Computed values

monoclinic CsAsS2 in #15 was studied in r2SCAN+rVV10, where its average electron effective mass equals 0.89 mₑ.
cubic Mg3B7O13Br boracite was studied in r2SCAN meta-GGA, where its average electron effective mass equals 0.58 mₑ.
Within r2SCAN+U, Mg7NiO8 in P4/mmm is found to have an average electron effective mass of 3.10 mₑ.
Within r2SCAN+rVV10, monoclinic Ta2BaS6 in #12 is found to have an average electron effective mass of 1.10 mₑ.
MnP2O7 in P21/c was studied in r2SCAN+U, where its average electron effective mass equals 0.99 mₑ.
Within r2SCAN+rVV10, triclinic C32H24N2O2 in #2 is found to have an average electron effective mass of 5.30 mₑ.
Within r2SCAN meta-GGA, tetragonal CdKRbO2 in #107 is found to have an average electron effective mass of 0.77 mₑ.
cubic SnIrMgSc in #216 was studied in r2SCAN meta-GGA, where its average electron effective mass equals 1.00 mₑ.